Computed values

## gamma-Nb4N3 (I4/mmm), r2SCAN structure
hybrid DFT (HSE06) results
a-axis ρ₀λ figure of merit in the constant-mean-free-path approximation: 9.44 ×10⁻¹⁶ Ω m²
ρ₀λ product along c (constant mean free path approximation): 15.1 ×10⁻¹⁶ Ω m²
resistivity scaling figure of merit ρλ (constant-λ approximation, from orientation-averaged σ): 10.8 ×10⁻¹⁶ Ω m²

## PdSb2 (Pa-3), r2SCAN structure
r2SCAN + SOC results
ρ₀λ product (constant mean free path approximation): 33.3 ×10⁻¹⁶ Ω m²

## spinel CuIr2S4, DFT-r2SCAN optimised crystal structure
r2SCAN + SOC results
ρ₀λ product (constant mean free path approximation): 26.9 ×10⁻¹⁶ Ω m²

## NiAs-type PtBi (P63/mmc), r2SCAN structure
hybrid DFT (HSE06) results
a-axis ρ₀λ figure of merit in the constant-mean-free-path approximation: 8.88 ×10⁻¹⁶ Ω m²
ρ₀λ product along c (constant mean free path approximation): 12.8 ×10⁻¹⁶ Ω m²
resistivity scaling figure of merit ρλ (constant-λ approximation, from orientation-averaged σ): 9.88 ×10⁻¹⁶ Ω m²

## CaPdSn2 (Cmcm), r2SCAN structure, axes a < c < b
hybrid DFT (HSE06) results
a-axis ρ₀λ figure of merit in the constant-mean-free-path approximation: 20.1 ×10⁻¹⁶ Ω m²
product of bulk resistivity and electron mean free path for current along b, with constant mean free path: 18.4 ×10⁻¹⁶ Ω m²
ρ₀λ product along c (constant mean free path approximation): 15.3 ×10⁻¹⁶ Ω m²
resistivity scaling figure of merit ρλ (constant-λ approximation, from orientation-averaged σ): 17.7 ×10⁻¹⁶ Ω m²

## LaAl (Cmcm, orthorhombic), r2SCAN-relaxed structure, c < b < a
LAK results
a-axis ρ₀λ figure of merit in the constant-mean-free-path approximation: 57.7 ×10⁻¹⁶ Ω m²
product of bulk resistivity and electron mean free path for current along b, with constant mean free path: 37.4 ×10⁻¹⁶ Ω m²
ρ₀λ product along c (constant mean free path approximation): 28.3 ×10⁻¹⁶ Ω m²
resistivity scaling figure of merit ρλ (constant-λ approximation, from orientation-averaged σ): 37.8 ×10⁻¹⁶ Ω m²

## Pd3Tl2Se2 (R-3m, rhombohedral), DFT-r2SCAN optimised crystal structure
DFT-PBEsol results
a-axis ρ₀λ figure of merit in the constant-mean-free-path approximation: 21.2 ×10⁻¹⁶ Ω m²
ρ₀λ product along c (constant mean free path approximation): 22.5 ×10⁻¹⁶ Ω m²
resistivity scaling figure of merit ρλ (constant-λ approximation, from orientation-averaged σ): 21.6 ×10⁻¹⁶ Ω m²

## CaCu4P2 (P42/mnm, tetragonal), DFT-r2SCAN optimised crystal structure
LAK results
a-axis ρ₀λ figure of merit in the constant-mean-free-path approximation: 47.2 ×10⁻¹⁶ Ω m²
ρ₀λ product along c (constant mean free path approximation): 20.0 ×10⁻¹⁶ Ω m²
resistivity scaling figure of merit ρλ (constant-λ approximation, from orientation-averaged σ): 32.5 ×10⁻¹⁶ Ω m²

## Mo2IrB2 (Pnnm, orthorhombic), r2SCAN-optimized geometry with lattice parameters c < a < b
r2SCAN + SOC results
a-axis ρ₀λ figure of merit in the constant-mean-free-path approximation: 24.8 ×10⁻¹⁶ Ω m²
product of bulk resistivity and electron mean free path for current along b, with constant mean free path: 13.2 ×10⁻¹⁶ Ω m²
ρ₀λ product along c (constant mean free path approximation): 17.3 ×10⁻¹⁶ Ω m²
resistivity scaling figure of merit ρλ (constant-λ approximation, from orientation-averaged σ): 17.2 ×10⁻¹⁶ Ω m²

## LuRu3B2 (P6/mmm, hexagonal), DFT-r2SCAN optimised crystal structure
DFT-PBEsol results
a-axis ρ₀λ figure of merit in the constant-mean-free-path approximation: 13.5 ×10⁻¹⁶ Ω m²
ρ₀λ product along c (constant mean free path approximation): 8.58 ×10⁻¹⁶ Ω m²
resistivity scaling figure of merit ρλ (constant-λ approximation, from orientation-averaged σ): 11.3 ×10⁻¹⁶ Ω m²

## Hf2PdH2 (I4/mmm, tetragonal), DFT-r2SCAN optimised crystal structure
DFT-PBEsol results
a-axis ρ₀λ figure of merit in the constant-mean-free-path approximation: 8.22 ×10⁻¹⁶ Ω m²
ρ₀λ product along c (constant mean free path approximation): 8.73 ×10⁻¹⁶ Ω m²
resistivity scaling figure of merit ρλ (constant-λ approximation, from orientation-averaged σ): 8.38 ×10⁻¹⁶ Ω m²

## AlB2-type magnesium diboride
TASK results
remark: not checked against measurements
a-axis ρ₀λ figure of merit in the constant-mean-free-path approximation: 8.66 ×10⁻¹⁶ Ω m²
ρ₀λ product along c (constant mean free path approximation): 12.2 ×10⁻¹⁶ Ω m²
product of bulk resistivity and electron mean free path, averaged over current directions, with constant mean free path: 9.59 ×10⁻¹⁶ Ω m²

## IrBi2 (P21/c, monoclinic), r2SCAN-optimized geometry with lattice parameters b < a < c
LAK results
remark: without dispersion, so weakly bound layers or chains may lie too far apart; its Fermi surface is small, so slight doping could change this greatly
resistivity scaling figure of merit ρλ (constant-λ approximation, from orientation-averaged σ): 224 ×10⁻¹⁶ Ω m²

## CuAu-type NaBi, DFT-r2SCAN optimised crystal structure
r2SCAN + SOC results
remark: without dispersion, so weakly bound layers or chains may lie too far apart; the lattice has imaginary phonons at 295 K in one or more functionals
a-axis ρ₀λ figure of merit in the constant-mean-free-path approximation: 12.9 ×10⁻¹⁶ Ω m²
ρ₀λ product along c (constant mean free path approximation): 49.6 ×10⁻¹⁶ Ω m²
resistivity scaling figure of merit ρλ (constant-λ approximation, from orientation-averaged σ): 17.2 ×10⁻¹⁶ Ω m²

## ditantalum silicide (Ta2Si) (I4/mcm, tetragonal), DFT-r2SCAN optimised crystal structure
hybrid DFT (HSE06) results
a-axis ρ₀λ figure of merit in the constant-mean-free-path approximation: 18.2 ×10⁻¹⁶ Ω m²
ρ₀λ product along c (constant mean free path approximation): 14.0 ×10⁻¹⁶ Ω m²
resistivity scaling figure of merit ρλ (constant-λ approximation, from orientation-averaged σ): 16.5 ×10⁻¹⁶ Ω m²

## ScZn2 (P63/mmc), r2SCAN structure
LAK results
a-axis ρ₀λ figure of merit in the constant-mean-free-path approximation: 14.4 ×10⁻¹⁶ Ω m²
ρ₀λ product along c (constant mean free path approximation): 18.7 ×10⁻¹⁶ Ω m²
resistivity scaling figure of merit ρλ (constant-λ approximation, from orientation-averaged σ): 15.6 ×10⁻¹⁶ Ω m²

## BiPd2O4 (P-1), r2SCAN structure, axes a < b < c
LAK results
remark: it has a gap, or nearly one, in some functional, so may be no metal
resistivity scaling figure of merit ρλ (constant-λ approximation, from orientation-averaged σ): 92.7 ×10⁻¹⁶ Ω m²

## BaAu (Pnma, orthorhombic), r2SCAN-optimized geometry with lattice parameters b < c < a
DFT (r2SCAN) results
a-axis ρ₀λ figure of merit in the constant-mean-free-path approximation: 29.4 ×10⁻¹⁶ Ω m²
product of bulk resistivity and electron mean free path for current along b, with constant mean free path: 20.5 ×10⁻¹⁶ Ω m²
ρ₀λ product along c (constant mean free path approximation): 29.2 ×10⁻¹⁶ Ω m²
resistivity scaling figure of merit ρλ (constant-λ approximation, from orientation-averaged σ): 25.6 ×10⁻¹⁶ Ω m²

## half-Heusler MgNiSb
DFT (r2SCAN) results
remark: not checked against measurements
ρ₀λ product (constant mean free path approximation): 10.5 ×10⁻¹⁶ Ω m²

## Chevrel-phase AgMo6Se8, DFT-r2SCAN optimised crystal structure
DFT-PBEsol results
a-axis ρ₀λ figure of merit in the constant-mean-free-path approximation: 36.8 ×10⁻¹⁶ Ω m²
ρ₀λ product along c (constant mean free path approximation): 39.1 ×10⁻¹⁶ Ω m²
resistivity scaling figure of merit ρλ (constant-λ approximation, from orientation-averaged σ): 37.5 ×10⁻¹⁶ Ω m²

## Cr3Si-type Nb3Si, DFT-r2SCAN optimised crystal structure
DFT (r2SCAN) results
remark: the lattice has imaginary phonons at 295 K in one or more functionals
ρ₀λ product (constant mean free path approximation): 9.36 ×10⁻¹⁶ Ω m²

## LiMg2Ga (Fm-3m), r2SCAN structure
DFT-PBEsol results
ρ₀λ product (constant mean free path approximation): 19.1 ×10⁻¹⁶ Ω m²

## Hf4CuP (P4/mcc, tetragonal), DFT-r2SCAN optimised crystal structure
DFT (r2SCAN) results
a-axis ρ₀λ figure of merit in the constant-mean-free-path approximation: 18.8 ×10⁻¹⁶ Ω m²
ρ₀λ product along c (constant mean free path approximation): 12.5 ×10⁻¹⁶ Ω m²
resistivity scaling figure of merit ρλ (constant-λ approximation, from orientation-averaged σ): 16.1 ×10⁻¹⁶ Ω m²

## TiReSi (P-62m, hexagonal), DFT-r2SCAN optimised crystal structure
hybrid DFT (HSE06) results
a-axis ρ₀λ figure of merit in the constant-mean-free-path approximation: 59.5 ×10⁻¹⁶ Ω m²
ρ₀λ product along c (constant mean free path approximation): 20.7 ×10⁻¹⁶ Ω m²
resistivity scaling figure of merit ρλ (constant-λ approximation, from orientation-averaged σ): 36.6 ×10⁻¹⁶ Ω m²